Relaxed structures from a DFT study of randomly placed S atoms on Cu sites in Cu (Fm-3m); 5.8 per 100 lattice sites

They can include metastable forms, forms that only their symmetry keeps from distorting, and reference structures, such as a clean host or a free molecule. Many lattices were held, and may come from another functional. Learned potentials proposed many of the starting structures, and made any amorphous part.

A periodic cell (196 Cu and 12 S atoms), relaxed in PBEsol with the lattice free:
208
Lattice="3.6038 -8.9577 8.9337 3.5748 -7.1604 -10.7032 12.5821 5.3796 0.0173" pbc="T T T"
Cu 5.356 -7.15 -8.928
Cu 7.159 -5.384 -8.928
Cu 10.759 -5.359 -8.897
Cu 8.951 -3.569 -8.89
Cu 12.585 -3.594 -8.895
Cu 16.153 -3.58 -8.92
Cu 14.41 -1.792 -8.889
Cu 5.345 -8.957 -7.163
Cu 8.923 -8.922 -7.152
Cu 7.11 -7.201 -7.158
Cu 3.584 -7.16 -7.127
Cu 10.793 -7.135 -7.131
Cu 5.335 -5.374 -7.131
Cu 8.997 -5.394 -7.118
Cu 12.586 -5.357 -7.128
Cu 16.161 -5.378 -7.128
Cu 10.805 -3.596 -7.119
Cu 14.379 -3.582 -7.13
Cu 12.63 -1.786 -7.096
Cu 14.384 0.015 -7.13
S 7.158 -3.881 -6.95
Cu 5.352 -10.772 -5.366
Cu 7.125 -8.993 -5.366
Cu 10.804 -8.962 -5.364
Cu 12.576 -7.134 -5.353
Cu 7.193 -1.785 -5.359
Cu 8.933 -10.767 -5.344
Cu 5.321 -7.161 -5.34
S 8.809 -7.184 -5.332
Cu 16.159 -7.16 -5.342
Cu 3.586 -5.362 -5.344
Cu 7.143 -5.411 -5.27
Cu 14.368 -5.37 -5.34
Cu 10.81 -5.334 -5.332
Cu 8.997 -3.577 -5.303
Cu 12.593 -3.572 -5.329
Cu 16.133 -3.591 -5.348
Cu 5.361 -3.549 -5.323
Cu 10.809 -1.791 -5.308
Cu 14.391 -1.812 -5.327
Cu 12.6 0.006 -5.307
Cu 8.968 -12.554 -3.586
Cu 7.186 -10.772 -3.584
Cu 10.756 -10.749 -3.584
S 5.374 -9.01 -3.56
Cu 9.001 -8.955 -3.573
Cu 16.176 -8.927 -3.559
Cu 10.779 -7.165 -3.567
Cu 14.366 -7.15 -3.566
Cu 17.958 -7.184 -3.562
Cu 5.374 -1.761 -3.58
Cu 7.2 0.015 -3.577
S 14.332 0.105 -3.57
Cu 14.408 -10.759 -3.514
Cu 12.555 -8.929 -3.544
Cu 3.569 -7.166 -3.534
Cu 7.175 -7.156 -3.526
Cu 5.384 -5.354 -3.538
Cu 8.999 -5.352 -3.52
Cu 12.568 -5.378 -3.548
Cu 16.144 -5.391 -3.547
Cu 7.195 -3.576 -3.529
Cu 10.776 -3.582 -3.546
Cu 14.353 -3.604 -3.538
Cu 3.607 -3.538 -3.546
Cu 8.995 -1.786 -3.542
Cu 12.556 -1.817 -3.536
Cu 10.759 0.003 -3.539
Cu 12.562 1.833 -3.527
Cu 8.965 -14.324 -1.784
Cu 7.162 -12.546 -1.803
Cu 10.767 -12.55 -1.8
Cu 5.396 -10.747 -1.777
Cu 8.897 -10.74 -1.848
S 16.087 -10.665 -1.766
Cu 7.192 -8.932 -1.763
Cu 10.782 -8.931 -1.774
Cu 14.337 -8.924 -1.782
Cu 17.993 -8.94 -1.757
Cu 8.985 -7.156 -1.753
Cu 12.544 -7.154 -1.78
Cu 16.202 -7.131 -1.783
Cu 3.626 -5.374 -1.764
Cu 7.191 -5.388 -1.767
Cu 10.781 -5.379 -1.765
Cu 14.358 -5.37 -1.771
Cu 5.358 -3.589 -1.766
Cu 9.016 -3.592 -1.75
Cu 12.572 -3.594 -1.752
Cu 1.799 -3.519 -1.771
Cu 3.568 -1.759 -1.772
S 7.068 -1.811 -1.789
Cu 10.795 -1.792 -1.754
Cu 14.358 -1.842 -1.758
Cu 5.378 0.032 -1.771
Cu 8.994 0.012 -1.759
Cu 12.543 0.003 -1.765
Cu 10.783 1.798 -1.76
Cu 12.575 3.603 -1.766
Cu 14.337 -12.566 -1.743
Cu 12.555 -10.746 -1.747
Cu 5.381 -7.147 -1.747
Cu 16.15 -3.584 -1.734
S 10.483 -10.723 -0.221
Cu 7.179 -14.327 0.01
Cu 8.911 -12.557 -0.022
Cu 14.405 -10.767 0.024
Cu 7.145 -10.735 0.011
Cu 5.396 -8.952 0.035
Cu 16.225 -8.956 0.038
Cu 8.956 -8.917 0.028
Cu 12.593 -8.902 0.008
Cu 3.613 -7.193 0.013
Cu 7.187 -7.168 0.025
Cu 18.001 -7.151 0.017
Cu 10.776 -7.128 0.034
S 14.565 -7.135 0.041
Cu 5.422 -5.37 0.023
Cu 8.974 -5.361 0.023
Cu 12.552 -5.358 0.025
Cu 16.218 -5.341 0.034
Cu 3.612 -3.557 0.008
Cu 7.189 -3.575 0.006
Cu 10.774 -3.589 0.023
Cu 14.37 -3.602 0.04
Cu 1.785 -1.762 -0.002
Cu 5.372 -1.77 0.033
Cu 9.003 -1.787 0.037
Cu 12.557 -1.811 0.025
S 14.439 -0.068 0.004
Cu 3.581 0.028 -0.002
Cu 7.192 0.024 0.033
Cu 10.765 0.001 0.017
Cu 5.381 1.807 0.013
Cu 8.981 1.78 0.022
Cu 12.563 1.811 0.002
Cu 10.792 3.576 0.016
Cu 7.162 -12.519 1.803
Cu 5.396 -10.735 1.816
Cu 8.975 -10.738 1.782
S 12.868 -10.526 1.789
Cu 7.191 -8.951 1.805
Cu 10.791 -8.924 1.793
Cu 5.388 -7.166 1.795
Cu 8.987 -7.155 1.805
Cu 12.573 -7.123 1.828
Cu 3.594 -5.377 1.796
Cu 7.203 -5.385 1.793
Cu 10.777 -5.362 1.819
Cu 14.389 -5.366 1.833
Cu 1.774 -3.577 1.778
Cu 5.363 -3.583 1.772
Cu 8.994 -3.579 1.784
Cu 12.584 -3.595 1.805
Cu 16.176 -3.578 1.813
Cu 3.568 -1.787 1.762
Cu 7.199 -1.771 1.809
Cu 10.792 -1.796 1.807
Cu 14.372 -1.808 1.821
Cu 5.386 0.01 1.777
Cu 8.989 -0.001 1.798
Cu 12.563 0.001 1.802
Cu 10.792 1.79 1.788
Cu 14.468 -8.897 1.857
Cu 16.236 -7.149 1.854
Cu 5.411 -12.499 3.591
Cu 7.206 -10.727 3.583
Cu 9.015 -8.97 3.562
Cu 5.401 -8.945 3.578
Cu 12.585 -8.936 3.607
Cu 3.585 -7.175 3.569
Cu 7.203 -7.184 3.575
Cu 10.794 -7.166 3.591
Cu 14.402 -7.147 3.635
Cu 5.36 -5.423 3.567
Cu 9.008 -5.398 3.587
Cu 12.599 -5.372 3.592
Cu 16.185 -5.357 3.608
Cu 3.544 -3.59 3.554
S 6.941 -3.572 3.551
Cu 10.806 -3.582 3.571
Cu 14.39 -3.585 3.582
Cu 9.017 -1.764 3.573
Cu 12.59 -1.793 3.581
Cu 10.794 0.009 3.573
Cu 14.369 -0.01 3.595
Cu 3.577 -5.39 5.341
Cu 5.398 -10.696 5.363
Cu 7.2 -8.943 5.366
Cu 5.382 -7.175 5.351
Cu 8.995 -7.194 5.357
Cu 12.59 -7.171 5.379
Cu 7.181 -5.418 5.355
Cu 10.832 -5.41 5.375
Cu 14.384 -5.363 5.388
Cu 12.629 -3.587 5.357
Cu 16.174 -3.572 5.37
Cu 10.83 -1.758 5.365
Cu 14.378 -1.802 5.37
S 9.283 -3.574 5.486
Cu 5.393 -8.934 7.141
Cu 3.593 -7.176 7.135
Cu 7.191 -7.157 7.141
Cu 10.796 -7.156 7.167
Cu 8.982 -5.389 7.152
Cu 12.607 -5.401 7.159
Cu 14.406 -3.58 7.154
Cu 3.613 -8.954 8.925

A periodic cell (196 Cu and 12 S atoms), relaxed in PBEsol with the lattice free:
208
Lattice="3.5764 -7.1828 -10.7518 -10.7412 3.5899 -7.1708 7.1492 10.7576 -3.574" pbc="T T T"
Cu -3.526 1.832 -19.689
Cu -1.768 3.586 -19.749
Cu -0.004 5.367 -19.713
Cu -5.336 -1.795 -17.907
Cu -3.513 -0.014 -17.864
Cu -1.755 1.789 -17.904
Cu 0.022 3.587 -17.944
Cu -1.789 5.382 -17.924
Cu 1.787 5.366 -17.917
Cu -0.003 7.124 -17.949
S -0.012 8.847 -16.242
Cu -5.365 -3.588 -16.137
Cu -7.139 -1.796 -16.145
Cu -3.568 -1.81 -16.109
Cu -5.353 -0.004 -16.092
Cu -1.773 -0.031 -16.113
Cu 1.749 -0.016 -16.124
Cu -3.554 1.77 -16.066
Cu 0.025 1.767 -16.125
Cu 3.525 1.775 -16.14
Cu 1.798 3.579 -16.12
Cu 5.324 3.593 -16.127
Cu -3.596 5.406 -16.1
Cu -0.008 5.358 -16.127
Cu 3.56 5.375 -16.121
Cu 1.794 7.138 -16.114
Cu -1.813 7.169 -16.134
Cu -1.797 10.732 -16.134
S -1.647 3.487 -15.964
Cu 3.509 -0.04 -14.359
Cu -3.599 -3.596 -14.337
S 0.008 -3.618 -14.283
Cu -5.351 -1.8 -14.339
Cu -1.805 -1.791 -14.329
Cu 1.78 -1.807 -14.319
Cu -7.143 0.01 -14.341
Cu -3.575 -0.021 -14.312
Cu -0.01 -0.008 -14.316
Cu -1.789 1.749 -14.273
Cu -5.349 1.796 -14.321
Cu 1.74 1.786 -14.314
Cu -3.571 3.599 -14.285
Cu -0.003 3.586 -14.282
Cu 3.527 3.622 -14.325
Cu 7.152 3.604 -14.325
Cu -5.371 5.393 -14.318
Cu -1.808 5.409 -14.311
Cu 1.767 5.374 -14.323
Cu 5.343 5.392 -14.326
Cu -0.008 7.137 -14.31
Cu -3.583 7.18 -14.336
Cu 3.554 7.161 -14.32
Cu -1.793 8.952 -14.319
Cu 1.787 8.951 -14.311
S 5.115 1.802 -14.223
Cu 5.357 0.033 -12.613
Cu -7.129 1.776 -12.556
Cu 7.178 1.835 -12.551
Cu 8.948 3.583 -12.553
Cu -0.043 -5.389 -12.527
Cu -1.827 -3.587 -12.528
Cu 1.784 -3.597 -12.523
Cu -3.568 -1.805 -12.531
Cu -0.029 -1.794 -12.508
Cu 3.56 -1.809 -12.549
Cu -5.345 0.01 -12.533
Cu -1.795 -0.022 -12.519
Cu 1.731 -0.012 -12.537
Cu -3.565 1.785 -12.524
Cu -0.02 1.788 -12.502
Cu 3.511 1.821 -12.51
Cu -5.343 3.591 -12.532
Cu -1.8 3.59 -12.491
Cu 1.75 3.593 -12.526
Cu 5.356 3.615 -12.526
Cu -3.572 5.385 -12.523
Cu -0.023 5.379 -12.521
Cu 3.552 5.379 -12.531
Cu 7.143 5.369 -12.538
Cu -5.337 7.172 -12.55
Cu -1.792 7.173 -12.531
Cu 1.773 7.164 -12.528
Cu 5.344 7.157 -12.529
Cu -0.01 8.938 -12.526
Cu 3.566 8.945 -12.526
Cu -3.562 8.962 -12.545
Cu -1.78 10.722 -12.548
S 6.896 0.179 -10.865
Cu -7.149 -0.025 -10.771
S 3.452 -0.037 -10.826
Cu -8.937 1.74 -10.766
Cu -5.36 1.783 -10.77
Cu -7.145 3.622 -10.769
Cu -5.367 5.403 -10.754
Cu 5.352 5.374 -10.759
Cu 8.938 5.379 -10.778
Cu 7.148 7.144 -10.759
Cu -3.572 7.184 -10.75
Cu 3.555 7.156 -10.751
Cu 1.763 8.96 -10.751
Cu -3.556 10.759 -10.76
Cu 1.781 -5.377 -10.731
Cu -0.014 -3.599 -10.722
Cu 3.587 -3.6 -10.733
Cu -1.802 -1.817 -10.733
Cu 1.758 -1.841 -10.739
Cu -3.585 -0.017 -10.738
Cu -0.045 -0.015 -10.728
Cu -1.804 1.782 -10.73
Cu 1.749 1.822 -10.729
Cu 5.33 1.895 -10.697
Cu -3.585 3.589 -10.739
Cu -0.024 3.591 -10.727
Cu 3.544 3.619 -10.737
Cu 7.162 3.618 -10.744
Cu -1.802 5.387 -10.734
Cu 1.758 5.386 -10.739
Cu -0.019 7.163 -10.736
Cu -5.335 8.967 -10.743
Cu -1.795 8.962 -10.738
Cu -0.016 10.736 -10.731
Cu -1.805 12.547 -10.73
Cu 5.405 -1.762 -10.64
Cu 1.803 -3.602 -8.962
Cu -0.013 -1.808 -8.951
Cu -5.375 -0.025 -8.973
Cu 1.771 -0.007 -8.964
Cu -3.573 1.779 -8.968
Cu -0.015 1.786 -8.956
Cu -8.938 3.598 -8.962
Cu -5.343 3.6 -8.975
Cu -1.806 3.582 -8.962
Cu 1.77 3.597 -8.95
Cu -7.125 5.402 -8.97
Cu -3.587 5.386 -8.966
Cu -0.029 5.382 -8.951
Cu 3.563 5.385 -8.969
Cu 7.141 5.38 -8.958
Cu 5.35 7.146 -8.976
Cu -5.337 7.198 -8.959
Cu -1.805 7.175 -8.956
Cu 1.765 7.174 -8.967
Cu -0.02 8.957 -8.957
Cu 3.552 8.957 -9
Cu 1.767 10.749 -8.964
Cu -1.784 10.761 -8.956
Cu 3.585 -1.809 -8.915
Cu -1.806 -0.021 -8.948
Cu 5.368 0.009 -8.871
Cu 3.566 1.814 -8.924
S -7.134 1.917 -8.887
Cu 5.35 3.615 -8.94
Cu -3.575 8.977 -8.944
Cu -0.007 12.55 -8.936
Cu -1.798 -1.813 -7.18
Cu 1.782 -1.836 -7.201
Cu -3.603 -0.011 -7.193
Cu -0.015 -0.009 -7.19
Cu 3.58 0.01 -7.152
Cu -5.36 1.788 -7.162
Cu -1.799 1.782 -7.179
Cu 1.781 1.818 -7.196
Cu -10.717 3.585 -7.16
Cu -3.585 3.573 -7.19
Cu -0.026 3.59 -7.178
Cu 3.58 3.587 -7.175
Cu -5.351 5.374 -7.172
Cu -1.816 5.372 -7.174
Cu 1.749 5.383 -7.196
Cu 5.377 5.38 -7.173
Cu -3.58 7.171 -7.171
Cu -0.027 7.168 -7.168
Cu 3.556 7.17 -7.22
Cu 7.174 7.15 -7.179
Cu 5.395 8.933 -7.219
Cu -1.801 8.966 -7.168
Cu 1.75 8.954 -7.187
Cu -0.012 10.744 -7.161
Cu 3.536 10.741 -7.185
Cu 1.746 12.526 -7.16
Cu -7.157 3.622 -7.145
S 3.812 8.957 -5.53
Cu -0.028 -1.843 -5.412
S 1.813 -0.131 -5.426
Cu -1.818 -0.012 -5.413
Cu -3.602 1.763 -5.404
Cu -0.015 1.809 -5.418
Cu 3.592 1.817 -5.374
Cu -5.382 3.581 -5.385
Cu -1.81 3.576 -5.405
Cu 1.763 3.58 -5.399
Cu -3.582 5.384 -5.389
Cu -0.061 5.365 -5.377
Cu 5.431 7.142 -5.382
Cu 1.716 7.167 -5.399
Cu 7.192 8.936 -5.378
Cu 5.36 10.775 -5.367
S 3.463 5.421 -5.331
Cu 0.009 -0.07 -3.648
Cu -1.811 1.754 -3.64
Cu 1.812 1.818 -3.594
Cu -0.007 3.574 -3.609
Cu 3.598 3.587 -3.595
Cu 1.753 5.38 -3.578
Cu 3.608 7.18 -3.591
Cu 5.395 8.969 -3.58
S -0.067 1.619 -1.988
S 1.946 3.84 -1.573

A periodic cell (196 Cu and 12 S atoms), relaxed in PBEsol with the lattice free:
208
Lattice="0.0121 7.1545 10.7635 0.0075 -10.7398 7.181 14.3256 0.0005 0.0158" pbc="T T T"
Cu 0.002 -1.784 1.799
Cu 3.6 -1.79 1.785
Cu 7.139 -1.799 1.803
S 10.581 -1.754 1.757
Cu 1.799 0.001 1.799
Cu 5.373 -0.005 1.799
Cu 8.933 0.021 1.797
Cu 12.547 0.019 1.808
Cu 12.526 -5.358 3.606
Cu 3.6 -3.573 3.556
Cu 7.171 -3.582 3.579
Cu 10.745 -3.589 3.6
Cu 14.312 -3.562 3.583
Cu 1.826 -1.781 3.556
Cu 5.379 -1.788 3.585
Cu 8.936 -1.796 3.607
Cu 12.505 -1.779 3.587
Cu 3.603 0 3.589
Cu 7.163 -0.003 3.589
Cu 10.744 0.024 3.612
Cu 14.316 -0.017 3.586
Cu 1.824 1.764 3.585
Cu 5.385 1.786 3.594
Cu 8.945 1.775 3.61
Cu 12.511 1.782 3.595
Cu 1.78 -7.156 5.328
Cu 5.367 -7.156 5.296
Cu 3.61 -5.375 5.31
Cu 1.808 -3.594 5.32
Cu 8.958 -7.156 5.367
Cu 12.536 -7.157 5.377
Cu 10.733 -5.368 5.399
Cu 14.321 -5.38 5.35
Cu 7.174 -5.349 5.36
Cu 5.407 -3.59 5.356
Cu 8.959 -3.579 5.383
Cu 12.496 -3.576 5.373
Cu 3.621 -1.776 5.357
Cu 7.166 -1.799 5.373
Cu 10.723 -1.785 5.401
Cu 1.821 0.007 5.352
Cu 5.392 -0.002 5.386
Cu 8.947 0.001 5.36
Cu 12.51 0.009 5.381
Cu 3.603 1.784 5.388
Cu 7.166 1.788 5.397
Cu 10.736 1.79 5.4
Cu 14.33 1.769 5.419
Cu 1.833 3.577 5.43
Cu 5.389 3.575 5.405
Cu 8.955 3.577 5.438
Cu 12.506 3.579 5.427
S 0.07 -1.872 5.596
S 6.981 -7.277 6.987
Cu 1.814 -5.373 7.11
Cu 14.324 -10.722 7.21
Cu 1.774 -8.958 7.179
Cu 5.374 -9.018 7.186
Cu 8.953 -8.952 7.173
Cu 12.539 -8.94 7.193
Cu 10.769 -7.159 7.162
Cu 14.299 -7.173 7.156
S 3.507 -7.108 7.19
Cu 8.969 -5.362 7.172
Cu 12.489 -5.361 7.159
Cu 5.442 -5.341 7.178
Cu 7.211 -3.564 7.181
Cu 10.735 -3.569 7.2
Cu 14.289 -3.565 7.185
S 3.557 -3.534 7.217
Cu 1.833 -1.796 7.199
Cu 5.406 -1.785 7.183
Cu 8.966 -1.798 7.167
Cu 12.491 -1.768 7.232
Cu 3.623 0.025 7.155
Cu 7.144 -0.006 7.153
Cu 10.75 0.009 7.169
Cu 14.306 0.022 7.176
Cu 1.794 1.812 7.173
Cu 5.385 1.791 7.191
Cu 8.962 1.803 7.179
Cu 12.537 1.779 7.21
Cu 3.598 3.569 7.188
Cu 7.169 3.58 7.194
Cu 10.753 3.573 7.201
Cu 14.318 3.564 7.224
S 0.071 -5.267 8.692
S 1.887 -0.017 8.871
S 8.764 -0.026 8.853
Cu 0.012 -8.962 8.952
Cu 3.598 -8.958 8.993
Cu 7.163 -8.97 8.987
Cu 10.751 -8.927 8.976
Cu 1.793 -7.162 8.998
Cu 5.401 -7.17 9.013
Cu 12.545 -7.158 8.984
Cu 3.638 -5.395 9.033
Cu 7.177 -5.366 8.995
Cu 10.754 -5.368 8.986
Cu 1.801 -3.612 9.029
Cu 5.429 -3.604 9.004
Cu 8.962 -3.585 8.993
Cu 12.507 -3.568 9.008
Cu 3.623 -1.827 9.019
Cu 7.151 -1.821 9
Cu 10.734 -1.797 8.998
Cu 14.334 -1.775 9.03
Cu 5.367 -0.007 8.989
Cu 12.545 -0.001 8.996
Cu 0.011 1.768 8.987
Cu 3.601 1.816 8.99
Cu 7.154 1.811 8.986
Cu 10.746 1.801 8.98
Cu 1.808 3.58 8.988
Cu 5.384 3.576 8.979
Cu 8.967 3.597 8.973
Cu 12.519 3.561 8.998
S 0.054 5.441 8.962
Cu 3.615 5.359 8.967
Cu 7.169 5.369 8.967
Cu 10.74 5.384 8.956
S 9.028 -7.061 9.194
Cu 8.935 5.366 10.742
Cu 3.623 -7.168 10.804
Cu 7.165 -7.171 10.822
Cu 10.759 -7.149 10.816
Cu 1.837 -5.383 10.811
Cu 5.407 -5.383 10.794
Cu 12.531 -5.363 10.8
Cu 8.949 -5.341 10.84
Cu 0.012 -3.574 10.793
Cu 3.604 -3.608 10.807
Cu 7.173 -3.59 10.799
Cu 10.756 -3.606 10.795
Cu 1.814 -1.83 10.809
Cu 5.381 -1.804 10.787
Cu 8.951 -1.825 10.803
Cu 12.574 -1.829 10.797
Cu 0.043 -0.005 10.805
Cu 3.594 -0.004 10.797
Cu 7.165 -0.004 10.794
Cu 1.807 1.822 10.801
Cu 5.379 1.784 10.77
Cu 8.958 1.806 10.775
Cu 12.576 1.816 10.781
Cu 3.593 3.588 10.768
Cu 7.172 3.583 10.761
Cu 10.756 3.579 10.76
Cu 14.333 3.565 10.791
Cu 1.822 5.369 10.79
Cu 5.391 5.366 10.762
Cu 12.534 5.37 10.781
Cu 3.593 7.137 10.761
Cu 7.179 7.129 10.765
S 10.991 -0.011 10.918
S 0.055 -7.296 10.956
Cu 3.598 1.787 12.546
Cu 7.186 1.79 12.547
Cu 5.39 3.575 12.548
Cu 0.013 -5.381 12.57
Cu 3.613 -5.379 12.589
Cu 7.174 -5.369 12.594
Cu 10.758 -5.373 12.603
Cu 1.795 -3.604 12.581
Cu 5.389 -3.591 12.581
Cu 8.974 -3.586 12.585
Cu 12.561 -3.601 12.588
Cu 0.026 -1.807 12.577
Cu 3.594 -1.808 12.558
Cu 7.18 -1.8 12.565
Cu 10.757 -1.818 12.595
Cu 1.808 -0.007 12.585
Cu 5.395 -0.008 12.55
Cu 8.966 -0.009 12.579
Cu 12.584 -0.008 12.626
Cu 0.025 1.79 12.567
Cu 10.753 1.788 12.58
Cu 1.802 3.592 12.566
Cu 8.952 3.551 12.559
Cu 12.566 3.569 12.575
Cu 5.382 -1.805 14.331
Cu 3.605 -0.017 14.314
Cu 7.19 0 14.31
Cu 1.812 1.795 14.337
Cu 5.396 1.792 14.32
Cu 1.826 -5.379 14.355
Cu 5.392 -5.375 14.368
Cu 8.966 -5.363 14.369
Cu 12.541 -5.379 14.371
Cu 3.595 -3.586 14.354
Cu 7.177 -3.583 14.36
Cu 10.764 -3.575 14.369
Cu 14.34 -3.578 14.372
Cu 1.812 -1.805 14.356
Cu 8.968 -1.799 14.355
Cu 12.552 -1.805 14.375
Cu 10.753 -0.014 14.389
Cu 14.338 -0.005 14.359
Cu 8.974 1.786 14.357
Cu 5.381 -3.586 16.14
Cu 8.961 -3.582 16.147
Cu 0.02 -1.772 16.139
Cu 3.599 -1.799 16.133
Cu 7.175 -1.825 16.102
Cu 1.837 -3.567 16.158
Cu 12.527 -3.558 16.166
Cu 10.748 -1.789 16.165
Cu 10.759 -3.554 17.934
